Calculations on BaAgSn$_2$Se$_6$ (C2/c) with r2SCAN+rVV10 yield an average Ag Bader charge of 0.41 e, an average Ba Bader charge of 1.52 e, an average Sn Bader charge of 1.30 e and an average Se Bader charge of -0.75 e.
With r2SCAN+rVV10, we obtain for K$_3$Bi$_2$PuTe$_6$ (C2/m) an average K Bader charge of 0.79 e, an average Bi Bader charge of 0.91 e, an average Pu Bader charge of 1.62 e and an average Te Bader charge of -0.97 e.
Calculations on NbWMoMn (F-43m) with DFT-r2SCAN yield an average Nb Bader charge of 0.87 e, an average W Bader charge of -0.22 e, an average Mo Bader charge of -0.34 e and an average Mn Bader charge of -0.31 e.
Calculations on CsRbBeI$_4$ (P2$_1$/m) with r2SCAN+rVV10 yield an average Cs Bader charge of 0.84 e, an average Rb Bader charge of 0.83 e, an average Be Bader charge of 1.62 e and an average I Bader charge of -0.82 e.